## wolframite-type magnesium tungstate (space group P2/c), ion: O, by: vacancy, directions: 1
r²SCAN (on a learned potential's structures, which DFT didn't relax again where its forces were small, with any size correction from that potential's own relaxations) results
E_m(V_O) along the lowest-barrier path: 1.08 eV